We ran HSE06 hybrid DFT on interstitial oxygen near the interface between SiO2 and Si(111) (d = 0.6 Å into Si from interface 1, 2-fold Si coordination for q = 0, 2-fold for q = -2) (remark: one site in one model; one charge is only metastable; its depth differs with its charge; this method missed its lab check) and found that its defect level (0/-2) above EV of silicon is 2.43 eV, its E_CBM(Si) − ε(0/-2) is -1.30 eV, its thermodynamic transition level ε(0/-2) relative to the valence band maximum of amorphous SiO2 is 5.93 eV and its trap depth below the conduction band of amorphous SiO2, 0/-2 transition is 1.54 eV.